[DFT (r2SCAN)] Ba2NiGe (space group R3m), fixed Ba2PdGe cell (remark: doubtful): electron-phonon resistivity at 300 K = 98.3 μΩ cm
[DFT (r2SCAN)] WRu3 (space group P63/mmc): electron-phonon resistivity at 300 K = 28.5 μΩ cm
[DFT (r2SCAN)] Sr2Ge3Al5 (space group P-4m2): electron-phonon resistivity at 300 K = 36.7 μΩ cm
[DFT (PBEsol)] V3Ag (space group Cmmm), fixed V3Zn cell: electron-phonon resistivity at 300 K = 23.4 μΩ cm
[DFT (r2SCAN)] NiCu (space group P-6m2): electron-phonon resistivity at 300 K = 4.2 μΩ cm
[DFT (PBEsol)] Hf2TiN (space group Immm): electron-phonon resistivity at 300 K = 27.8 μΩ cm
[DFT (r2SCAN)] BaAl2AuZn (space group I4mm): electron-phonon resistivity at 300 K = 42.0 μΩ cm
[DFT (r2SCAN)] Ti4InC2As (space group P-6m2): electron-phonon resistivity at 300 K = 25.5 μΩ cm
[DFT (PBEsol)] Pt3Al (space group P-6m2), on the lattice of Au3Al: electron-phonon resistivity at 300 K = 19.7 μΩ cm
[DFT (PBEsol)] CoAl4 (space group I4/mmm): electron-phonon resistivity at 300 K = 8.4 μΩ cm
[DFT (PBEsol)] Zr4AgSnC2 (space group P-6m2): electron-phonon resistivity at 300 K = 36.1 μΩ cm
[DFT (PBEsol)] CoPtSi4 (space group P4/mmm), at 12 GPa: electron-phonon resistivity at 300 K = 12.8 μΩ cm
[DFT (r2SCAN)] TaTi3C4 (space group Cmmm): electron-phonon resistivity at 300 K = 13.8 μΩ cm
[DFT (r2SCAN)] MgV4InN2 (space group P-6m2): electron-phonon resistivity at 300 K = 43.0 μΩ cm
[DFT (r2SCAN)] Si2CGe (space group P3m1), +1.6% (0001) biaxial strain (remark: doubtful): electron-phonon resistivity at 300 K = 102.7 μΩ cm
[DFT (r2SCAN)] BaAgAl2Si (space group Imm2), fixed BaMgAl2Si cell: electron-phonon resistivity at 300 K = 31.7 μΩ cm
[DFT (PBEsol)] BaZn4Si3 (space group P4/mmm): electron-phonon resistivity at 300 K = 25.1 μΩ cm
[DFT (r2SCAN)] Ru2RhNi (space group P2/m): electron-phonon resistivity at 300 K = 14.1 μΩ cm
[DFT (PBEsol)] HfVCS (space group P-6m2): electron-phonon resistivity at 300 K = 48.6 μΩ cm
[DFT (r2SCAN)] YAg (space group Pm-3m) (remark: doubtful: two programs disagree under PBEsol): electron-phonon resistivity at 300 K = 17.4 μΩ cm
[DFT (PBEsol)] CaAuCuGe2 (space group I-4m2): electron-phonon resistivity at 300 K = 17.1 μΩ cm
[DFT (PBEsol)] Ru5Cu3 (space group Amm2): electron-phonon resistivity at 300 K = 49.6 μΩ cm
[DFT (r2SCAN)] VWCu2 (space group Cmmm): electron-phonon resistivity at 300 K = 26.2 μΩ cm
[DFT (PBEsol)] ZrMoN (space group P4/nmm), -0.5% uniaxial strain along [110]: electron-phonon resistivity at 300 K = 17.5 μΩ cm